LAK on r²SCAN geometries run on amorphous InGaZnO₄ (a-InGaZnO₄), Ga atom (bonded to 4 O; 2.80 Å from the defect) at an O vacancy (charge +2; the missing O was bonded to 1 In, 2 Ga and 1 Zn; nearest metals Ga at 2.3 Å, In at 2.4 Å, Ga at 2.5 Å, Ga at 2.8 Å and Zn at 2.9 Å) (remark: such values missed their lab check; a learned potential made the glass) finished: ⁷¹Ga C_Q = 12.9 MHz
HSE06 on r²SCAN+rVV10 geometries run on polar o-phase (Pca21) ZrO₂ (001) film with 6 layers of metal ions and vacuum on both sides, bulk polarization along c, N in place of O on the positive termination and H⁺ bound to the negative one, 1 of each per 27 Å² cell (remark: not checked against measurements; sensitive to the arrangement of H) finished: ΔE_vac (P+ surface minus P− surface) = 1.49 eV
transition-state theory on HSE06-D3(BJ)//r²SCAN+rVV10 run on Ge(100)-(2×1), with one H on each dimer atom, etch step (*Ge)2(*GeH)GeH + HBr(g) → (*Ge)2GeHBr + *GeH2 (HBr breaking the Ge-Ge dimer bond), 1.28 nm² cell (remark: r2SCAN+rVV10 missed its lab check on barriers; a lower path may exist) finished: common logarithm of the rate in s⁻¹ per empty site for crossing the barrier from the gas at 1 Torr and 25 °C = -14.0, common logarithm of the rate in s⁻¹ per empty site for crossing the barrier from the gas at 1 Torr and 250 °C = -6.7, common logarithm of the rate in s⁻¹ per empty site for crossing the barrier from the gas at 1 Torr and 600 °C = -2.6, log10 of the rate constant in s⁻¹ for reaction from the adsorbed state at 25 °C = -8.1, log10 of the rate constant in s⁻¹ for reaction from the adsorbed state at 250 °C = 0.6
r²SCAN+rVV10 run on CoAl(001)/BaTiO₃(001)/CoAl(001) capacitor (P4mm film, Co-terminated electrodes) under short-circuit boundary conditions, 16 cation planes thick, ending in TiO2 below and BaO above, CsCl-type CoAl strained to fit the film, abrupt single-domain model, polarized away from the top interface, planes counted from the interface that the polarization points away from (remark: not checked against measurements) finished: average Bader charge of the cations in cation plane 13 = 1.56 e, average Bader charge of the cations in cation plane 14 = 2.29 e, average Bader charge of the cations in cation plane 15 = 1.57 e, average Bader charge of the cations in cation plane 16 = 2.04 e
transition-state theory on HSE06-D3(BJ)//r²SCAN+rVV10 (no better than guessing on published processes) run on Si(100)-(2×1), with one Cl on each dimer atom versus amorphous SiO2 with 4.1 OH per nm², initial uptake of PH3 with no inhibitor, precursor at 10 Pa (remark: r2SCAN+rVV10 missed its lab check on sticking probabilities; first steps on ideal surfaces, not a film's selectivity; one patch of a glass that a learned potential made; the limits are for a further step that takes 1 s or no time; the slab has a lower form; this approach missed its lab check on selectivity) finished: log10 relative uptake rate (Cl-terminated Si vs. SiO₂, 400 °C, lower limit) = 8.3, log10 relative uptake rate (Cl-terminated Si vs. SiO₂, 500 °C, lower limit) = 7.2, log10 relative uptake rate (Cl-terminated Si vs. SiO₂, 600 °C, lower limit) = 6.3, upper limit at 400 °C of log10(uptake rate on Cl-terminated Si / uptake rate on SiO₂) = 12.4, upper limit at 500 °C of log10(uptake rate on Cl-terminated Si / uptake rate on SiO₂) = 11.9, upper limit at 600 °C of log10(uptake rate on Cl-terminated Si / uptake rate on SiO₂) = 10.6
r²SCAN+rVV10 run on SiH2Cl2 adsorbed on fluorinated wurtzite ZnO(10-10), with 11.9 F per nm², coverage 0.75 per nm², intact (remark: not checked against measurements; the surface is metastable, as it has a lower form; at best metastable, as a reacted form is lower in r2SCAN+rVV10) finished: adsorption energy, defined as E(adsorbate/surface) − E(surface) − E(free adsorbate) = -0.55 eV
ωB97M-V//ωB97X-D3(BJ) run on gaseous Ni(C2H4), name: (ethylene)nickel finished: multiplicity of the most stable spin state = 1
optB88-vdW//rev-vdW-DF2 run on AlCl₃ on the (0001) surface of ruthenium (remark: the same calculation in rev-vdW-DF2 missed its lab check on binding energies; some starts fell apart, so it may be short-lived) finished: harmonic Gibbs free energy of adsorption at 10 Pa and 200 °C = -1.06 eV, harmonic Gibbs free energy of adsorption at 10 Pa and 300 °C = -0.82 eV, harmonic Gibbs free energy of adsorption at 10 Pa and 400 °C = -0.58 eV
HSE06 (relaxed in HSE06) run on interstitial F in amorphous In-Ga-Zn oxide (In:Ga:Zn = 5:1:6), at a site where it rests at charge -1 as a fluoride ion, with F bonded to Ga at 1.98 Å, Zn at 2.10 Å, In at 2.60 Å, Fermi level at the conduction band minimum, against ½F2 (remark: a learned potential made the glass; not checked against measurements; one site in one model) finished: formation energy of the defect in the -1 charge state = -2.87 eV
BEEF-vdW on rescaled rev-vdW-DF2 geometries run on Pt in place of one Si atom in the top plane of the Si-terminated tetragonal MoSi2(112) surface (remark: the same calculation in rev-vdW-DF2 missed its lab check on pure metals) finished: substitution energy E_sub (Pt on the Si site, elemental solid reference states) = 0.34 eV, segregation energy E_seg with respect to the same type of site at a depth of 4.4 Å (negative if this site is favoured) = -1.92 eV
DFT-r2SCAN run on (303̄1) twin grain boundary in WC-structure MoP finished: radius of the largest empty sphere, measured to the nearest atom center = 2.32 Å
LAK + defect scattering theory run on CuAl (C2/m), Mg on Al's site, the 4i Al site whose nearest neighbor is Cu at 2.43 Å, cell with β = 125° (remark: not checked against measurements) finished: Δρ0,avg/c in the dilute limit = 2.09 μΩ cm per at.%
CCSD(T)//ωB97X-D3(BJ) run on gas-phase reaction Al(CH3)3 + SiH(NH2)3 → AlH(CH3)2 + Si(CH3)(NH2)3, second reactant: a molecular model of a hydride on nitride; surface modeled: silicon nitride (remark: not checked against measurements; the pair has a much lower bound form, so the molecule may stay on the site instead) finished: 298 K reaction enthalpy = -4.0 kJ/mol
scalar-relativistic PBE0 run on P–Mn pair (neutral atoms, isolated), energies in the center-of-mass system, collision at zero impact parameter, lowest state found (remark: not checked against measurements) finished: apsis of the collision at 1 eV = 1.686 Å, apsis of the collision at 3 eV = 1.581 Å, apsis of the collision at 10 eV = 1.384 Å, apsis of the collision at 30 eV = 1.156 Å, apsis of the collision at 100 eV = 0.898 Å, apsis of the collision at 300 eV = 0.683 Å
DFT-HSE06 run on zinc-blende SiC, point defect Bi_C (remark: a charge may not be stable; a further charge may be stable; this method missed its lab check) finished: highest stable charge state = 2 e
rev-vdW-DF2//r²SCAN+rVV10 run on amorphous Al2O3 with 7.2 OH per nm², reaction AcOH → OAc* + H* (by O-H scission; AcOH = acetic acid), 1.11 nm² cell (remark: r2SCAN+rVV10 missed its lab check on barriers; one patch of a glass that a learned potential made; the slab has a lower form) finished: transition-state energy relative to the separated reactants = -1.02 eV